DFT results

## RuAl in Pm-3m, No. 221, Ar interstitial, in a 1 bar argon atmosphere, barring compound formation
r2SCAN+rVV10 on rescaled r2SCAN geometries results
remark: not checked against measurements; the small cell strains the interstitial, raising its energy
log10 of the solubility in Ar atoms per host atom (100 °C): -162.8
log10 of the solubility in Ar atoms per host atom (400 °C): -93.0
log10 of the solubility in Ar atoms per host atom (800 °C): -60.7

## Cu in Fm-3m, No. 225, Ar interstitial, Ar kicks one Cu atom off its site and occupies it, Ar pressure of 1 bar, assuming no compound formation
r2SCAN+rVV10 on rescaled r2SCAN geometries results
remark: not checked against measurements; the small cell strains the interstitial, raising its energy
log10 of the solubility in Ar atoms per host atom (100 °C): -132.2
log10 of the solubility in Ar atoms per host atom (400 °C): -75.7
log10 of the solubility in Ar atoms per host atom (800 °C): -49.4